Simulation summary

ilmenite-type ZnGeO3 [R-3]
functional: hybrid DFT (HSE06)
computed least direct gap: 4.68 eV

γ-magnesium orthogermanate
functional: hybrid DFT (HSE06)
computed least direct gap: 5.22 eV
observed: Mg2GeO4 (spinel, Fd-3m): optical gap = 5.1 eV (film, spectroscopic ellipsometry)

trigonal K$_2$S$_2$O$_6$ (potassium dithionate) [#150]
functional: hybrid DFT (HSE06)
computed least direct gap: 7.09 eV

NaCuO2 [C2/m]
functional: r2SCAN+U
computed least direct gap: 1.41 eV